According to r2SCAN+U, monoclinic Ni2AuF6 [#14] has a formation energy of -1.79 eV per atom.
At the r2SCAN+rVV10 level, monoclinic Pt2TiSiS6 [#12] shows a formation energy of -0.74 eV per atom.
According to r2SCAN+rVV10, tetragonal MgGe2Se5 [#122] has a formation energy of -0.57 eV per atom.
According to r2SCAN+U, triclinic Mo2O5 [#2] has a formation energy of -1.93 eV per atom.
At the r2SCAN+rVV10 level, LaBiSnS5 [Pnma] shows a formation energy of -1.07 eV per atom.
At the DFT (r2SCAN) level, tetragonal WBeB [#109] shows a formation energy of -0.25 eV per atom.
At the DFT (r2SCAN) level, monoclinic Ga5Ge2 [#8] shows a formation energy of 0.01 eV per atom.
According to DFT (r2SCAN), orthorhombic Zr2TiN4 [#62] (ISPIN = 1) has a formation energy of -1.72 eV per atom.
At the DFT (r2SCAN) level, triclinic MgMoO4 [#2] shows a formation energy of -2.49 eV per atom. In the lab, MgMoO4 (C2/m) shows a formation enthalpy of -329.9 kcal/mol, or -2.384 eV/atom (298 K).
According to DFT (r2SCAN), Mg5B2 [Cmmm] has a formation energy of 0.04 eV per atom.
At the r2SCAN+rVV10 level, trigonal Cr2WSe5 [#149] shows a formation energy of -0.70 eV per atom.
At the DFT (r2SCAN) level, monoclinic NaMgHf3N5 [#8] shows a formation energy of -1.62 eV per atom.